Calculated properties

clean NiSi(010) (Pnma setting, b the shortest axis), Ni atom (bonded to 4 C, and to Si and 2 Ni of the surface) of intact adsorbed Ni(CO)4, areal coverage of 0.89 per square nanometer by r²SCAN ΔSCF on r²SCAN+rVV10 geometries (remark: its lab check passed, but had no case like this; the thin slab distorts; the surface is metastable, as it has a lower form; partly dissociated, with a bond stretched by over 18%; its calibration, in a metal, may not carry over; at best metastable, as a reacted form is lower; less sure for a transition metal in a compound) => core-level Ni 2p3/2 binding energy (from the Fermi level, calibrated to one measured line) 854.06 eV